First-principles data

With transition-state theory on r²SCAN+rVV10 (no better than guessing on published processes), we obtain for the initial uptake of Hf(NO3)4 with no inhibitor on clean Cu(111) vs. SiOCH modelled as methylated a-SiO2 with 2.8 Si-CH3/nm² and 1.4 OH/nm² (P_prec = 10 Pa) (remark: this method missed its lab check on sticking probabilities; first steps on ideal surfaces, not a film's selectivity; one patch of a glass that a learned potential made; the slab may have a lower form; this approach missed its lab check on selectivity; uptake on Cu(111) may be too high; uptake on SiOCH may be too high) an orders of magnitude by which uptake on Cu(111) is faster than on SiOCH at 150 °C of 0.5, an orders of magnitude by which uptake on Cu(111) is faster than on SiOCH at 250 °C of 1.5 and an orders of magnitude by which uptake on Cu(111) is faster than on SiOCH at 350 °C of 2.3.